DFT results

Task: estimate the HISS result for a Ge dangling bond (backed by two Ge and one Si) with P in place of the Ge near the interface of SiO2 on relaxed Si0.25Ge0.75(001) (0.5 Å from interface 2 on the Si₀.₂₅Ge₀.₇₅ side) (remark: one site in one model; shallow levels aren't counted).
Answer: stable charge state q for E_F anywhere in the Si₀.₂₅Ge₀.₇₅ band gap 0.00 e